When amorphous HfO$_{2}$ with a CaSr overlayer is calculated with r2SCAN (remark: a learned potential made the glass; this method failed a lab check: effective work function on HfO₂), the effective metal work function is 3.16 eV.
When P4mm BaTiO3(110) on Imma Ca3GeO(121) is calculated with r2SCAN+rVV10, the separation work is 1.15 J m-2, the minimum interfacial distance is 2.26 Å and the interface dipole is 1.60 eV.
When Sc$_{2}$S$_{3}$(001) with a KCl(100) overlayer is calculated with r2SCAN+rVV10 with HSE06 band edges, the ΔE$_{v}$ (KCl relative to Sc$_{2}$S$_{3}$) is -2.32 eV and the ΔE$_{c}$ (KCl relative to Sc$_{2}$S$_{3}$) is 2.34 eV.
We ran r2SCAN+rVV10 on ScSb(100) covered by Sn(110) and found that its separation work is 0.996 J m-2, its minimum interfacial distance is 3.02 Å and its work function difference (Sn minus ScSb) is 0.277 eV.
We ran r2SCAN+rVV10 with HSE06 band edges on YScO$_{3}$(110) with an Os(10-11) overlayer (remark: this method failed a lab check: a barrier's change between two metals on one substrate) and found that its n-type Schottky barrier is 2.96 eV and its p-type Schottky barrier is 3.34 eV.
We ran r2SCAN on amorphous Sc1O0.91N0.39 on 4H-SiC (remark: a learned potential made the glass) and found that its gate insulator density ρ$_{ins}$ is 3.66 g/cc and its insulator ε$_{∞}$ is 5.08.
When rhombohedral TiNb$_{2}$C$_{2}$ (R-3m) (partner: Ru(0001)) is calculated with r2SCAN, the W$_{adh}$ with Ru(0001) (DFT, r²SCAN) is 5.19 J m-2, the r2SCAN wetting ratio with Ru(0001) is 0.921 and the interfacial energy with Ru(0001) (r2SCAN) is 0.30 J m-2.
When HfNI on WS2 is calculated with r2SCAN+rVV10 with HSE06 band edges (remark: this method failed a lab check: barrier for holes), the ΔE$_{v}$ (WS$_{2}$ relative to HfNI) is -0.610 eV.